Calculated properties

Q: What does r2SCAN+rVV10 give for the reaction NH3(g) + Cl* → NH2* + HCl(g) (exchange with a surface group; the molecule's H atom bonds to the surface group's Cl atom, and the rest of the molecule stays on the surface) at a surface Ga atom on otherwise clean GaN(11-20) (a neighbouring N bears H, 1.14 nm² cell) (remark: its k-points omit Γ, so the gap may be too wide)?
A: The highest occupied level of the slab relative to the vacuum level before the reaction is -6.31 eV, the lowest unoccupied eigenvalue of the slab prior to the step (E_vac = 0) is -3.51 eV, the E_HOMO − E_vac of the slab after the reaction step with any gaseous product removed is -5.66 eV and the slab ε_LUMO referenced to the vacuum level (after the step, any evolved gas removed) is -2.97 eV.

Q: What does r²SCAN give for an In atom (bonded to 4 O; 3.61 Å from the defect) at an O vacancy with one H 2.5 Å away (charge -1; as H on metal; the missing O was bonded to 4 In; the metals nearest to the vacant site are In at 1.9 Å, In at 2.0 Å, In at 2.0 Å, In at 2.4 Å and In at 3.7 Å) in amorphous phase of In-Ga-Zn-O with 4:1:1 cation stoichiometry (remark: not checked against measurements; a learned potential made the glass; the structure isn't a minimum in HSE06; it may ionize in a larger cell; metals trap two of the electrons, and in HSE06 such forms are almost never as stable as charge +1; includes a lasting rearrangement of the glass; without the cell's charged background, about 0.2 eV higher per unit of positive charge; with the core hole its sign may differ)?
A: The In 1s XPS binding energy shift (initial-state approximation) referenced to the mean of all In sites in the defect-free film is 0.56 eV and the In 1s BE shift (initial state only, same atom, defective minus pristine) is -0.14 eV.

Q: What does HSE06 + one-dimensional multiphonon theory give for a substitutional Ti impurity at the Zn site in ZnSe (net spin moment: 0 μB for charge +2, 1 μB for charge +1) (remark: other routes probably dominate; such values missed their lab check badly, and real capture can be far faster)?
A: The hole capture cross section by direct multiphonon emission at 300 K for the defect in charge state +1 is 5e-22 cm², the hole capture cross section by direct multiphonon emission at 150 K for the defect in charge state +1 is 1.8e-22 cm², the hole capture cross section by direct multiphonon emission at 450 K for the defect in charge state +1 is 7.4e-22 cm², the Cp (300 K, direct multiphonon capture, defect charge q = +1 before capture) is 6.1e-15 cm³/s and the Ea of the hole-capture cross-section σp(T) around 300 K (initial charge state q = +1) is 0.03 eV.

Task: estimate the ωB97M-V/SMD//B3LYP-D4 result for the aqueous oxidation of the Ge-H bond of Ge(GeH3)F2-H (a cluster model of germanium) by peracetic acid (3 further explicit waters, etchant at 1 mol/L, multistep oxidation) (remark: this method missed its lab check; probably too high, as this functional overestimates saddles with a long O-O bond).
Answer: Eel(TS2) − Eel(separated reactants) for H-O bond formation, Ge-H and O-O bond cleavage and H transfer 75.2 kJ/mol

Task: estimate the HSE06 result for a substitutional Mg impurity at the Ga site complexed with a substitutional O impurity at the P site in GaP (charge -1, spin 1/2, about Cs symmetry, nucleus: P with 4 Ga at 2.35 to 2.37 Å, 2.36 Å from the atom with the most spin, mean of 2 alike).
Answer: spin-up minus spin-down electron count in the atom's Voronoi cell 0.066 electrons, s-projected spin magnetization within the atom's PAW sphere 0.006 electrons, p-orbital spin population in the atom's PAW sphere 0.023 electrons and d-projected spin magnetization within the atom's PAW sphere 0.005 electrons

Q: What does LC-ωPBE-D3(BJ)/SMD//B3LYP-D4 give for the aqueous cleavage of the Ge-Ge bond of Ge(OH)2-Ge on an edge of a ten-atom cage cut from germanium and capped with H, as on a (100) face (a cluster model of germanium) by OH⁻ (microsolvated by 3 extra waters, 1 mol/L etchant, associative route) (remark: this method missed its lab check; ωB97M-V's barriers for Ge and SiGe are far above those from measured etch rates)?
A: The effective activation Gibbs energy at 25 °C (maximum rise above the lowest preceding minimum, reactants included) is 89.0 kJ/mol and the log10(k_Eyring/s⁻¹) per bond at 25 °C with 1 mol/L etchant is -2.8.

Task: estimate the HSE06 result for a substitutional Au impurity at the Ge site in zinc-blende GeSi (ordered host, defect in charge state +1) (remark: rough, as its electronic state depends on the k-points).
Answer: d(Au–Si) for the 4 closest Si atoms 2.43 Å

Task: estimate the LAK on r2SCAN geometries result for 3C-SiC (F-43m) with Be on 3.12% of the C sites (1.5×10²¹ cm⁻³) (periodic array of neutral dopants, at the undoped r2SCAN lattice, site symmetry -42m, no spin-orbit coupling) (remark: not checked against measurements; another form is close in energy, and other methods may prefer it; the valence band edge is ill-defined).
Answer: change in energy with doping of the lowest level split from the top of the valence band, for majority spin -0.317 eV, spectral weight, lowest split VBM level (majority spin) 61 %, majority-spin VB edge shift (doped − undoped), second-lowest split level 0.783 eV and spectral weight of the second-lowest-energy component of the split valence band maximum in the majority-spin channel 36 %

Task: estimate the PW6B95-D3(BJ)//ωB97X-D3(BJ) result for the reactant complex of the gas-phase ligand exchange Ru(acac)2(CO)2 + Al(CH3)3 → Ru(acac)(CH3)(CO)2 + Al(acac)(CH3)2 (singlet; acac: acetylacetonate) (remark: not checked against measurements).
Answer: enthalpy change from the free reactants at 298 K -76.7 kJ/mol

Q: What does RPBE//rev-vdW-DF2 give for SiH3SiH2 adsorbed on Mo(321) precovered with 1.8 acac per nm² (1.67 nm² cell, acac: acetylacetonate) (remark: the same calculation in rev-vdW-DF2 missed its lab check on clean surfaces; an adsorbate has partly split; an adsorbed state may be short-lived; the layer has a lower arrangement that the search missed)?
A: The formation energy relative to SiH4(g) and H2(g) is -1.04 eV.

Task: estimate the r²SCAN result for a Zn atom (bonded to 5 O; to 4 O without the defect; 3.31 Å from the defect) at interstitial H (charge -1; as a hydroxyl; nearest metals Zn at 2.5 Å, Zn at 2.6 Å, Zn at 2.6 Å, Zn at 2.7 Å and In at 2.7 Å) in amorphous ternary oxide containing indium and zinc in a mole ratio of 1 to 5 (remark: such values missed their lab check; a learned potential made the glass; it may ionize in a larger cell; metals trap two of the electrons, and in HSE06 such forms are almost never as stable as charge +1; includes a lasting rearrangement of the glass).
Answer: ⁶⁷Zn NQCC (C_Q) -18.0 MHz and electric field gradient asymmetry parameter 0.42

Q: What does rev-vdW-DF2 on r2SCAN+rVV10 geometries give for the reaction Si-N + H2S → Si-SH + H-N of one molecule with one Si-N bond in amorphous SiOCN with 11% H (modelled as Si40O40N18C10H14) (at one 1.81 Å bond picked as typical, with the attacked Si bonded to 2 O and 2 N, and the leaving N to 3 Si at angles of 106° and 127° to the bond) (remark: barely checked against measurements; the glass is a bond-switching model; probably about 0.2 eV too low, to judge by coupled cluster on molecules)?
A: The transition state energy ETS (referenced to the free gas and pristine glass) is 2.02 eV and the energy barrier relative to the most stable pre-reaction complex at the bond is 2.37 eV.

Task: estimate the r²SCAN result for Si3Ge (P-4m2) with a substitutional Tl concentration of 3.8×10²⁰/cm³ (1.04% of Si lattice sites) (ordered alloy, periodic neutral dopants, 2Si+2Ge neighbor site, undoped r2SCAN lattice parameters, site sym. mm2, w/o SOC) (remark: not checked against measurements; another form is close in energy, and other methods may prefer it).
Answer: energy of the conduction valley at 0.33 of the way from Γ to Z relative to the band edge in the undoped host 0.189 eV and change in the conduction valley energy at 0.33 of the Γ→Z path relative to the band edge due to doping 0.002 eV

Task: estimate the r2SCAN+rVV10 result for an F atom (bonded to 2 Ti of the surface) of reacted F2 (split into 2 × F (on Ti)) on chlorinated rutile TiO2(110), with 2.6 terminal Cl and 2.6 bridging Cl per nm² (coverage 0.87 per nm²) (remark: other products may be lower).
Answer: minimum F–Ti bond distance to the substrate 1.94 Å, maximum bond length r_max(F–Ti_surf) 2.01 Å and vertical position with respect to the top non-H surface atom prior to adsorption -1.3 Å

Task: estimate the HSE06 result for a Ta interstitial in GaAs (charge +2, spin 3/2, about Td symmetry, nucleus: As with 4 Ga at 2.48 to 2.54 Å and 1 Ta at 2.84 Å, 2.84 Å from the atom with the most spin, mean of 6 alike).
Answer: ⁷⁵As nuclear quadrupole coupling constant -29.1 MHz, asymmetry parameter η 0.75, spin-up minus spin-down electron count in the atom's Voronoi cell 0.107 electrons, p-orbital spin population in the atom's PAW sphere 0.034 electrons and d-projected spin magnetization within the atom's PAW sphere 0.004 electrons

Q: What does RPBE//rev-vdW-DF2 give for SiHCl3 on NbSi2(10-12) with Si termination and an Nb precoverage of 16.9 per nm² (A = 1.53 nm²) (remark: the same calculation in rev-vdW-DF2 missed its lab check on clean surfaces; the surface itself rearranges; the layer rearranges into a lower form than its reference; an adsorbed state may be short-lived; it may split as it lands; the layer is metastable)?
A: The binding energy to the surface (negative if bound) is -0.19 eV.

Task: estimate the harmonic transition-state theory on r2SCAN+rVV10//rev-vdW-DF2 result for the reaction Ir(EtCp)(cod)* → Ir(cod)* + (EtCp)* on Ir(111) precovered with 5.6 CO per nm² (1.61 nm² cell, cod: 1,5-cyclooctadiene) (remark: the same calculation in rev-vdW-DF2 missed its lab check on clean surfaces' barriers; the barrier may be too high, as the path starts above the reactants' lowest state; DFT didn't follow the whole path; may be too fast, as any rise to the separated fragments isn't counted).
Answer: base-10 logarithm of the forward reaction rate constant in s⁻¹ at 200 °C -0.4, base-10 logarithm of the forward reaction rate constant in s⁻¹ at 300 °C 1.8 and base-10 logarithm of the forward reaction rate constant in s⁻¹ at 400 °C 3.4

Q: What does LAK ΔSCF on r2SCAN geometries give for the metal atom (of those within 4 Å) whose 1s level changes most at interstitial H (charge +1) in amorphous phase of In-Ga-Zn-O with 5:1:3 cation stoichiometry (remark: not checked against measurements; a learned potential made the glass; some sites aren't minima in HSE06; some sites include a lasting rearrangement of the glass)?
A: The In 3d binding energy shift scatter (1σ, 14 sites where the selected atom is In) is 0.24 eV and the Zn 2p binding energy shift scatter (1σ, 8 sites where the selected atom is Zn) is 0.16 eV.

Task: estimate the optB88-vdW//rev-vdW-DF2 result for the reaction Al(N(CH3)2)3* → Al(N(CH3)2)2* + N(CH3)2* on Al/Sc-terminated Al3Sc(111) precovered with 15.3 Al per nm² (A = 2.03 nm²) (remark: the same calculation in rev-vdW-DF2 missed its lab check on clean surfaces' barriers; the surface itself rearranges; the layer rearranges into a higher form than its reference, and a lower one may exist).
Answer: forward activation barrier from the adsorbed reactant 0.88 eV, transition-state level on the energy profile, with the gas-phase reactant as zero -1.93 eV and coverage-induced shift of the transition-state energy from its clean-surface value, both relative to the gas phase -0.34 eV

Q: What does ωB97M-V//r2SCAN+rVV10 give for the reaction Ge-H* + AlMe2(OiPr) → Ge-Me* + AlHMe(OiPr) (ligand's swap with surface hydrogen) on Ge(100)-(2×1) with H-Ge-Ge-H surface dimers (surface supercell of 1.28 nm²) (remark: not checked against measurements)?
A: The energy of adsorption before reaction, with negative values for bound states is -0.68 eV, the net reaction energy including product desorption, from separated reactants to separated products is 0.12 eV, the reaction energy ΔE, separated reactants → adsorbed products (before desorption) is -0.48 eV and the E_des (product) is 0.60 eV.

Q: What does G0W0@ωB97X-D3(BJ)//ωB97X-D3(BJ) give for gaseous HfCp(NH2) (name: amido(cyclopentadienyl)hafnium) (remark: not checked against measurements; spin-contaminated)?
A: The binding energy of the occupied level numbered 7 from the HOMO, degenerate sets counted once is 13.8 eV, the binding energy of the occupied level numbered 8 from the HOMO, degenerate sets counted once is 13.9 eV, the binding energy of the occupied level numbered 9 from the HOMO, degenerate sets counted once is 15.6 eV, the binding energy of the occupied level numbered 10 from the HOMO, degenerate sets counted once is 17.7 eV, the binding energy of the occupied level numbered 11 from the HOMO, degenerate sets counted once is 18.1 eV and the binding energy of the occupied level numbered 12 from the HOMO, degenerate sets counted once is 22.6 eV.

Task: estimate the rev-vdW-DF2 result for a bilayer of GaSe-type GaInSe2 (Se-Ga-In-Se from the bottom) in AbbA CbbC stacking (sites labeled bottom to top, uppercase for anions and lowercase for cations) (remark: not checked against measurements).
Answer: valence-band maximum (VBM) vs. vacuum above the slab -5.935 eV and conduction-band minimum (CBM) measured from the upper-surface vacuum level -5.030 eV

Q: What does rev-vdW-DF2 give for MoNBr3* → MoBr3* + N* on the Mo/N-terminated β-Mo2N(001) surface (remark: the barrier may be far too high, as the path may not begin at the reactant's lowest pose; a reactant or product has no intact minimum; further bonds break past the saddle)?
A: The magnitude of the TS imaginary frequency with the slab atoms held fixed is 31 cm⁻¹ and the q_Bader(ads) at the TS is -1.94 e.

Task: estimate the harmonic transition-state theory on rev-vdW-DF2 result for the surface reaction CH3C(CH)N* → CH2C(CH)N* + H* over θ-CuAl2(101) (Al/Cu termination) (remark: this method missed its lab check on barriers; the surface itself rearranges).
Answer: base-10 logarithm of the forward reaction rate constant in s⁻¹ at 200 °C 0.5, base-10 logarithm of the forward reaction rate constant in s⁻¹ at 300 °C 2.6, base-10 logarithm of the forward reaction rate constant in s⁻¹ at 400 °C 4.1 and 300 °C reverse rate constant per site at unit coverages, log10(k/s⁻¹) 5.2